* barium silver copper antimonide (BaAgCuSb2) (space group P4/nmm, no. 129), neutral V_Sb (4-fold site), 30-atom cell: LDA density of states within about 0.4 eV of the Fermi level 0.333 states/eV per atom
* titanium vanadium nitride (Ti5VN3) (space group Cmmm, no. 65), C_N (site 4 of 4), 1 in 12: r²SCAN+D3(BJ) density of states within about 0.4 eV of the Fermi level 0.501 states/eV per atom
* Ag-Al compound AgAl (space group I4mm, no. 107): HSE06 density of states within about 0.4 eV of the Fermi level 0.317 states/eV per atom
* rock-salt InTe, S_Te, 1 in 16: r2SCAN density of states within about 0.4 eV of the Fermi level 0.428 states/eV per atom
* titanium molybdenum selenide (TiMoSe4), 2D sheet: PBEsol density of states within about 0.4 eV of the Fermi level 0.626 states/eV per atom
* In-Ga-Bi compound In6GaBi (space group P4/mmm, no. 123): LDA density of states within about 0.4 eV of the Fermi level 0.462 states/eV per atom
* Mg-W-Rh compound Mg3WRh4 (space group I4/mmm, no. 139): rMS-RPBEl density of states within about 0.4 eV of the Fermi level 0.393 states/eV per atom
* Co-Ag-Cu compound Co3Ag4Cu5 (space group P3m1, no. 156), Cd_Cu (site 2 of 5), 5% Cd: PBEsol density of states within about 0.4 eV of the Fermi level 0.597 states/eV per atom, spin polarisation near the Fermi level -45.18 %, net spin moment of the cell 20.42 μB, largest spin moment on one atom 1.738 μB
* In-Bi compound In5Bi (space group R32, no. 155), neutral O_i, 24-atom cell: HSE06 (remark: doubtful: the cells may differ in a second way, such as a distortion that only some of them made, so their differences needn't come from the stated change) density of states within about 0.4 eV of the Fermi level 0.404 states/eV per atom
* ordered W0.75Mo0.25Ge0.5Si1.5 (space group Pm, no. 6): TPSS density of states within about 0.4 eV of the Fermi level 0.143 states/eV per atom
* Au-Zn-In compound Au14ZnIn (space group P4/mmm, no. 123): r2SCAN density of states within about 0.4 eV of the Fermi level 0.304 states/eV per atom
* Au1 Se1 Te1 (space group P2/c, no. 13), neutral Au_Se, 24-atom cell: HSE06 density of states within about 0.4 eV of the Fermi level 0.208 states/eV per atom
* ScNi2Ga (space group Fm-3m): HSE06 density of states within about 0.4 eV of the Fermi level 0.459 states/eV per atom
* Rh-Al compound Rh2Al5 (space group P6_3/mmc, no. 194): BLYP density of states within about 0.4 eV of the Fermi level 0.174 states/eV per atom
* C1 Hf2 Si1 (space group P6_3/mmc, no. 194), Ge_Si, 1 in 8: r2SCAN density of states within about 0.4 eV of the Fermi level 0.341 states/eV per atom
* Ti3Ta3C4Si2 (space group P-3m1), neutral Si vacancy, 48-atom cell: r²SCAN-L density of states within about 0.4 eV of the Fermi level 0.372 states/eV per atom